Simulation summary

In2AsSe (R-3m), neutral missing Se atom (VSe), Se-rich regime by r²SCAN => unrelaxed defect formation energy 2.81 eV
antiferroelectric PbZrO3, neutral missing Pb atom (VPb), 4g site at (0.2, 0.13, 0), under Pb-rich conditions by r²SCAN => net magnetic moment change Δμ 0.0 μB